LaSbTe (space group P4/nmm) / r2SCAN / magnetic moment: 0.0 μB/atom
CuNaO2 (space group Cmcm) / r2SCAN+rVV10 / magnetic moment: 0.0 μB/atom
low quartz (SiO2) / DD-r2SCANH / excess of the least direct gap over the band gap by DD-r2SCANH: 0.31 eV
AlGaGd (space group P-6m2) / r2SCAN / density: 6.45 g/cm³ / cohesive energy: 4.11 eV/atom / states at Fermi level: 0.407 per eV per atom
Ir3Rh2OsRu2 (space group Cmmm) / PBE / formation energy: 0.0 eV/atom
V3O5F (space group Pc) / r2SCAN+U+rVV10 / density: 4.59 g/cm³ / energy above competing phases: -8 meV/atom
Pt2TeCl4 (space group Pm) / HSE06 / computed band gap: 2.4 eV
PdCa2Sb (space group Fm-3m) / r2SCAN+rVV10 / formation energy: -0.9 eV/atom